Simulation summary

- lanthanum iridium antimonide La<sub>5</sub>Ir<sub>2</sub>Sb in Fmmm, #69, V<sub>La</sub><sup>0</sup> (3-fold site), 32-site supercell, all Δμ = 0 relative to the elemental phases: rev-vdW-DF2 (remark: doubtful: it includes the strain energy of another functional's geometry) formation enthalpy 2.1 eV
- Zr5BN4 in I4/m, neutral Zr vacancy (next to 1 B and 5 N), 30-atom cell, from the pure elements: HSE06 hybrid DFT (remark: doubtful: it includes the strain energy of another functional's geometry) formation enthalpy 4.6 eV
- Y-Pd-Ga compound Y<sub>2</sub>PdGa in Fm-3m, #225, V<sub>Pd</sub><sup>0</sup>, 32-site supercell, all Δμ = 0 relative to the elemental phases: mBEEF (remark: doubtful: it includes the strain energy of another functional's geometry) formation enthalpy 2.3 eV
- indium gallium aluminum nitride InGaAl2N4 in Amm2, Vac_{In}^{0}, pure-element reservoirs, 32-atom supercell: DFT-LDA (remark: doubtful: it includes the strain energy of another functional's geometry) formation enthalpy 6.2 eV
- CdTiO<sub>3</sub> (cadmium metatitanate) in Pmc2<sub>1</sub>, #26, V<sub>O</sub><sup>0</sup> (site 3 of 4), 40-site supercell, all Δμ = 0 relative to the elemental phases: DFT-LDA (remark: doubtful: it includes the strain energy of another functional's geometry) formation enthalpy 4.8 eV
- magnesium lanthanum oxide MgLa<sub>3</sub>O in Pm-3m, #221, Mg<sub>La</sub><sup>0</sup>, 40-site supercell, all Δμ = 0 relative to the elemental phases: rev-vdW-DF2 (remark: doubtful: it includes the strain energy of another functional's geometry) formation enthalpy 0.9 eV
- Ta-Ir compound Ta<sub>8</sub>Ir in I4/mmm, #139, Ir<sub>Ta</sub><sup>0</sup> (14-fold site), 27-atom supercell, Ta-rich conditions: PET-MAD-S 1.6 (machine-learned potential) formation enthalpy 0.6 eV
- cesium potassium antimonide CsKSb<sub>3</sub> in Fmmm, #69, V<sub>Sb</sub><sup>0</sup> (8-fold site), 30-site supercell, all Δμ = 0 relative to the elemental phases: PET-OMat-S (machine-learned potential) formation enthalpy 0.8 eV
- Mg-Mn compound Mg<sub>15</sub>Mn in P-6m2, #187, V<sub>Mg</sub><sup>0</sup> (site 2 of 5), 48-atom supercell, Mg-rich conditions: r2SCAN meta-GGA (remark: doubtful: it includes the strain energy of another functional's geometry) formation enthalpy 0.8 eV
- tungsten ruthenium iridium oxide WRuIr<sub>2</sub>O<sub>8</sub> in Cmm2, #35, V<sub>O</sub><sup>0</sup> (site 2 of 4), 24-site supercell, all Δμ = 0 relative to the elemental phases: DFT-LDA formation enthalpy 4.3 eV
- Zr-Co-Cu compound Zr<sub>4</sub>CoCu<sub>3</sub> in Pmm2, #25, Zr<sub>Co</sub><sup>0</sup>, 32-site supercell, all Δμ = 0 relative to the elemental phases: DFT (PBEsol) formation enthalpy 1.7 eV
- Al<sub>3</sub>As<sub>2</sub>Sb in Pm, #6, V<sub>As</sub><sup>0</sup> (site 1 of 4), 48-site supercell, all Δμ = 0 relative to the elemental phases: r2SCAN meta-GGA formation enthalpy 4.2 eV
- barium gold germanide Ba<sub>2</sub>Au<sub>3</sub>Ge in Pmm2, #25, V<sub>Au</sub><sup>0</sup> (next to 1 Au and 2 Ge), 24-site supercell, all Δμ = 0 relative to the elemental phases: MACE-MPA-0 (machine-learned potential) formation enthalpy 1.4 eV
- V-Cu-Ga compound VCuGa<sub>2</sub> in P4/mmm, #123, neutral vanadium-on-Cu antisite, 32-site supercell, all Δμ = 0 relative to the elemental phases: HSE06 hybrid DFT (remark: doubtful: it includes the strain energy of another functional's geometry) formation enthalpy 0.1 eV
- Zn<sub>2</sub>Cd<sub>4</sub>S<sub>3</sub>Te<sub>3</sub> in P3m1, #156, Cd<sub>i</sub><sup>0</sup>, 36-site supercell, all Δμ = 0 relative to the elemental phases: SevenNet-0 (machine-learned potential) formation enthalpy 1.0 eV
- CsMg2Zn2As3 in Pmmm, neutral As interstitial, 32-atom cell, from the pure elements: r2SCAN meta-GGA formation enthalpy 2.0 eV
- CuAgAsO<sub>4</sub> in I-4, #82, Li<sub>i</sub><sup>0</sup>, 28-site supercell, all Δμ = 0 relative to the elemental phases: r2SCAN meta-GGA formation enthalpy -2.8 eV
- zirconium nickel sulfide Zr<sub>2</sub>NiS<sub>4</sub> in Cm, #8, Zr<sub>Ni</sub><sup>0</sup>, 35-site supercell, all Δμ = 0 relative to the elemental phases: WC (remark: doubtful: it includes the strain energy of another functional's geometry) formation enthalpy -0.3 eV
- La3PSe2 in Immm, neutral La vacancy (site 1 of 2), 30-atom cell, from the pure elements: r2SCAN+SOC (remark: doubtful: it includes the strain energy of another functional's geometry) formation enthalpy 3.0 eV
- magnesium cadmium telluride Mg<sub>2</sub>Cd<sub>3</sub>Te<sub>5</sub> in Cm, #8, V<sub>Te</sub><sup>0</sup> (site 2 of 5), 30-site supercell, all Δμ = 0 relative to the elemental phases: DFT (PBEsol) formation enthalpy 3.0 eV
- Mo<sub>4</sub>S<sub>5</sub>Te<sub>3</sub> in Pm, #6, Te<sub>S</sub><sup>0</sup> (site 5 of 5), 24-site supercell, all Δμ = 0 relative to the elemental phases: r2SCAN+D3(BJ) formation enthalpy 1.1 eV
- Ba3Ti2SnO9 in Cmm2, neutral Ba-on-Ti antisite, 30-atom cell, from the pure elements: r2SCAN+D3(BJ)-ATM formation enthalpy 8.9 eV
- Fe-Pt-Ni compound Fe<sub>2</sub>Pt<sub>3</sub>Ni<sub>3</sub> in I4<sub>1</sub>22, #98, V<sub>Ni</sub><sup>0</sup> (next to 4 Fe, 4 Ni and 4 Pt), 32-site supercell, all Δμ = 0 relative to the elemental phases: r2SCAN meta-GGA formation enthalpy 1.5 eV
- cadmium mercury zinc telluride Cd<sub>2</sub>Hg<sub>3</sub>Zn<sub>2</sub>Te<sub>7</sub> in Cm, #8, V<sub>Te</sub><sup>0</sup> (site 3 of 7), 42-site supercell, all Δμ = 0 relative to the elemental phases: vdW-DF3-opt1 (remark: doubtful: it includes the strain energy of another functional's geometry) formation enthalpy 1.8 eV
- AlIn<sub>3</sub>P<sub>3</sub>Sb in Cm, #8, P<sub>Al</sub><sup>0</sup>, 32-site supercell, all Δμ = 0 relative to the elemental phases: PET-MAD-S 1.6 (machine-learned potential) formation enthalpy 2.3 eV
- La4Rh3 in I-43d, neutral Rh vacancy, 28-atom cell, Rh-rich: DFT (PBEsol) formation enthalpy 1.1 eV
- Ba8Sb5Te in I-4, neutral Sb vacancy (site 2 of 2), 28-atom cell, from the pure elements: PET-OMAD-S (machine-learned potential) formation enthalpy 1.3 eV
- In2GaBAs4 in Pmm2, neutral As-on-In antisite, 32-atom cell, from the pure elements: DFT (PBEsol) formation enthalpy 1.4 eV
- Mg2VI6 in P-31m, neutral F interstitial, 27-atom cell, from the pure elements: r2SCAN meta-GGA (remark: doubtful: it includes the strain energy of another functional's geometry) formation enthalpy -2.0 eV
- chromium gold selenide CrAuSe<sub>4</sub> in P2/m, #10, V<sub>Au</sub><sup>0</sup>, 24-site supercell, all Δμ = 0 relative to the elemental phases: r2SCAN meta-GGA formation enthalpy 1.8 eV
- Fe-Co-Pt compound Fe<sub>3</sub>Co<sub>4</sub>Pt in I4/mmm, #139, Fe<sub>Pt</sub><sup>0</sup>, 32-site supercell, all Δμ = 0 relative to the elemental phases: PET-OMat-S (machine-learned potential) formation enthalpy 0.0 eV
- Hf-Co-Ga compound HfCo<sub>2</sub>Ga in P6<sub>3</sub>/mmc, #194, V<sub>Co</sub><sup>0</sup>, 32-site supercell, all Δμ = 0 relative to the elemental phases: DFT (PBEsol) formation enthalpy 1.0 eV